Computed values

HSE06 on r²SCAN geometries predicts that an In atom (bonded to 5 O and 1 H; to 6 O without the defect; 2.17 Å from the defect) at an O vacancy holding two H (charge +2; as one H on metal and a hydroxyl; the missing O was bonded to 2 In and 1 Ga; nearest metals Ga at 1.9 Å, In at 2.2 Å, In at 2.2 Å, In at 3.4 Å and In at 3.7 Å) in amorphous In-Ga oxide (In:Ga = 2:1) (remark: such values missed their lab check, which had only other elements; a learned potential made the glass) has a ¹¹⁵In quadrupole coupling C_Q (eQV_zz/h) of -347 MHz. HSE06 on r²SCAN geometries predicts that an In atom (bonded to 5 O; 2.50 Å from the defect) at an O vacancy holding one H (charge +1; as H on metal; the missing O was bonded to 3 In; nearest metals In at 2.1 Å, In at 2.2 Å, In at 2.5 Å, Zn at 3.1 Å and Zn at 3.1 Å) in amorphous In-Zn oxide (In:Zn = 2:1) (remark: such values missed their lab check, which had only other elements; a learned potential made the glass) has a ¹¹⁵In quadrupole coupling C_Q (eQV_zz/h) of 217 MHz. LAK on r²SCAN geometries predicts that an In atom (bonded to 6 O; to 5 O without the defect; 2.70 Å from the defect) at interstitial H (charge -1; as a hydroxyl; nearest metals In at 2.4 Å, In at 2.7 Å, In at 2.8 Å, In at 2.8 Å and Zn at 3.2 Å) in a-In-Zn-O (cation ratio In:Zn = 5:1) (remark: such values missed their lab check, which had only other elements; a learned potential made the glass; it may ionize in a larger cell; metals trap two of the electrons, and in HSE06 such forms are almost never as stable as charge +1; includes a lasting rearrangement of the glass) has a ¹¹⁵In quadrupole coupling C_Q (eQV_zz/h) of -221 MHz.